Simulation summary

When P<sub>Se</sub> (site 2 of 5) in Cd<sub>7</sub>ZnSe<sub>5</sub>Te<sub>3</sub> (space group Pm) (1 out of 10) is calculated with DFT-r2SCAN (remark: doubtful: the moment doesn't fit the electron count, so bands are partly filled on this k-mesh), the net μ<sub>spin</sub> per cell is 0.552 μB and the largest single-site spin moment (m<sub>max</sub>) is 0.157 μB.

When neutral V<sub>Se</sub> (next to 1 Cd, 1 Mg and 2 Zn) in magnesium cadmium zinc selenide (MgCd<sub>2</sub>ZnSe<sub>4</sub>) (space group Pm) (32-site supercell) is calculated with HSEsol, the calculated widest DOS gap near the Fermi level E<sub>F</sub> is 2.006 eV and the calculated energy of the lowest unoccupied state relative to the highest occupied state is 2.006 eV.

When a neutral Te-on-As antisite (site 1 of 2) in Sc6Sb2As3Te (space group C2/m) (36-atom cell, from the pure elements) is calculated with PET-OMat-S (machine-learned potential), the formation energy is 0.6 eV.

We ran rev-vdW-DF2 on I substituting for At (site 3 of 3) in TaAt4 (space group C2/m) (1 in 24) (remark: doubtful: it includes the strain energy of another functional's geometry) and found that its ΔE<sub>sub</sub> is -0.5 eV.

When BaCaAu2As2 (space group P-3m1) is calculated with DFT-HSE06, the calculated band gap is 0.0 eV.

When P substituting for Te (next to 6 Ca) in SrCa2Te3 (space group P-3m1) (8.33% P) is calculated with DFT-HSE06, the calculated widest DOS gap near the Fermi level E<sub>F</sub> is 1.332 eV, the calculated energy of the lowest unoccupied state relative to the highest occupied state is 0.593 eV and the net μ<sub>spin</sub> per cell is 1 μB.

When intermetallic Ir<sub>3</sub>Sn (space group P4/mmm) is calculated with DFT-r2SCAN, the average DOS within approximately ±0.4 eV of the Fermi level is 0.947 states/eV per atom.

We ran DFT-HSE06 on neutral V<sub>S</sub> (site 7 of 7) in Mg<sub>4</sub>Zn<sub>4</sub>S<sub>7</sub>Se (space group Pm) (32-site supercell) and found that its mean outward displacement of first-shell atoms from the defect site is -0.192 Å and its max. displacement of host atoms is 0.513 Å.

We ran DFT-HSE06 on the (11-20) face of intermetallic Mg<sub>4</sub>Pt<sub>2</sub>PdAg (space group R-3m) (d<sub>slab</sub> = 11.2 Å) (remark: doubtful: it includes the strain energy of another functional's geometry) and found that its surface energy is 1.1 J/m^2.

We ran SOGGA on La2Ir2Pt2P3 (space group I-4m2) (remark: doubtful: it includes the strain energy of another functional's geometry) and found that its formation energy per atom is -1.2 eV atom⁻¹.

We ran DFT-HSE06 on lithium barium calcium phosphide (Li<sub>2</sub>BaCaP<sub>2</sub>) (space group P-3m1) and found that its lattice parameter along the a axis is 4.407 Å, its lattice constant c is 7.826 Å, its crystallographic density D<sub>x</sub> is 3.195 g/cc, its mean nearest-neighbor separation is 2.754 Å and its minimum atomic pair distance r<sub>min</sub> is 2.558 Å.

We ran r²SCAN+rVV10 on Co7NiCu4 (space group P3m1) and found that its formation energy per atom is 0.0 eV atom⁻¹.

When Na<sub>Ca</sub> (8-fold site) in calcium iridium silicide (Ca<sub>3</sub>Ir<sub>2</sub>Si<sub>4</sub>) (space group C2/m) (1 out of 9) is calculated with DFT-HSE06, the average DOS within approximately ±0.4 eV of the Fermi level is 0.309 states/eV per atom.

When the (11-20) face of intermetallic ThCd<sub>2</sub> (space group P6/mmm) (d<sub>slab</sub> = 10.0 Å) is calculated with DFT-r2SCAN, the electron work function is 3.9 eV.

When magnesium vanadium phosphide (MgV<sub>6</sub>P<sub>4</sub>) (space group P-6m2) is calculated with DFT-PBEsol, the average DOS within approximately ±0.4 eV of the Fermi level is 0.813 states/eV per atom.

When neutral V<sub>In</sub> in strontium indium bismuth arsenide (Sr<sub>2</sub>In<sub>2</sub>Bi<sub>2</sub>As) (space group C2/m) (28-site supercell, all Δμ = 0 relative to the elemental phases) is calculated with SCAN+rVV10 (remark: doubtful: it includes the strain energy of another functional's geometry), the formation energy is 1.0 eV.

We ran r²SCAN+D3(BJ) on AlNi3Te4Br4 (space group P1) (remark: doubtful: a missing or small moment may come from starting with too little spin, or none) and found that its average DOS within approximately ±0.4 eV of the Fermi level is 0.647 states/eV per atom.

We ran DFT-HSE06 on barium indium telluride (Ba<sub>2</sub>InTe<sub>4</sub>) (space group P2<sub>1</sub>/m) (remark: doubtful: the k-points may have missed a band edge, or a crossing of bands) and found that its average DOS within approximately ±0.4 eV of the Fermi level is 0.015 states/eV per atom.

We ran optB88-vdW on the (111) face of lithium platinum hydride (Li<sub>2</sub>PtH<sub>6</sub>) (space group Fm-3m) (d<sub>slab</sub> = 3.8 Å) (remark: doubtful: it includes the strain energy of another functional's geometry) and found that its surface energy is 0.3 J/m^2.

We ran PBEsol+DMFT on Mg3Y3RhPd2 (space group P-62m) and found that its max. long-lived d moment (PM state) is 0.027 μB, its largest instantaneous d-shell moment m<sub>inst</sub> is 1.002 μB and its quasiparticle mass enhancement 1/Z is 1.007.

We ran DFT-r2SCAN on neutral V<sub>Ba</sub> in barium copper oxide (BaCu<sub>2</sub>O<sub>4</sub>) (space group I4<sub>1</sub>/a) (28-site supercell) and found that its mean outward displacement of first-shell atoms from the defect site is 0.021 Å and its max. displacement of host atoms is 0.209 Å.

When the (100) face of LaSeCl (space group Pnma) (d<sub>slab</sub> = 15.0 Å) is calculated with DFT-r2SCAN, the ionization energy is 6.0 eV.

We ran HISS on the (010) face of Ca<sub>6</sub>O<sub>5</sub>F (space group C2/m) (d<sub>slab</sub> = 10.1 Å) and found that its average DOS within approximately ±0.2 eV of the Fermi level is 0.162 states/eV per atom.

We ran DFT-PBEsol on Sb<sub>Ge</sub> in La<sub>2</sub>Ni<sub>4</sub>GeP<sub>3</sub> (space group P-4m2) (1 out of 4) and found that its ΔE<sub>sub</sub> is 0.9 eV.

We ran DFT-HSE06 on neutral V<sub>Co</sub> in calcium cobalt manganese oxide (Ca<sub>3</sub>CoMnO<sub>6</sub>) (space group R-3c) (44-site supercell, all Δμ = 0 relative to the elemental phases) (remark: doubtful: it includes the strain energy of another functional's geometry) and found that its formation energy is 4.0 eV.

We ran DFT-PBEsol on the (110) face of intermetallic Zr<sub>2</sub>MnRh (space group P4/mmm) (d<sub>slab</sub> = 6.8 Å) and found that its magnetic moment per atom is 0.3 μB/atom.

We ran DFT-r2SCAN on the (11-20) face of Pd<sub>2</sub>AsTe (space group P-6m2) (d<sub>slab</sub> = 9.9 Å) and found that its electron work function is 4.9 eV.

When Sr<sub>K</sub> in cesium potassium oxide (CsKO<sub>2</sub>) (space group C2/c) (1 out of 8) is calculated with MACE-MPA-0 (machine-learned potential), the ΔE<sub>sub</sub> is -1.8 eV.

When Ga<sub>Si</sub> (next to 3 Co and 6 Nb) in Nb<sub>3</sub>Co<sub>3</sub>GeSi<sub>2</sub> (space group P-6) (x_Ga = 16.7%) is calculated with LAK, the average DOS within approximately ±0.4 eV of the Fermi level is 0.617 states/eV per atom, the spin polarisation near the Fermi level is -4.85 %, the net μ<sub>spin</sub> per cell is 14.77 μB and the largest single-site spin moment (m<sub>max</sub>) is 1.429 μB.

When cobalt aluminum silicide (Co<sub>2</sub>Al<sub>3</sub>Si) (space group Fd-3m) is calculated with DFT (LDA), the average DOS within approximately ±0.4 eV of the Fermi level is 0.344 states/eV per atom.

When MgIn<sub>2</sub>S<sub>2</sub>Te<sub>2</sub> (space group C2) is calculated with DFT-r2SCAN, the average electron effective mass is 0.22 m_e.

We ran vdW-DF-C09 on ScRhCuSi2 (space group I-4m2) and found that its average DOS within approximately ±0.4 eV of the Fermi level is 0.570 states/eV per atom.